DFT results

- aluminum (Al) (No. 225), shear plane (110), shear direction [11̄0], remaining stresses zero: r²SCAN Al–Al distance for the most elongated Al–Al neighbor pair under 17.5% shear strain 2.976 Å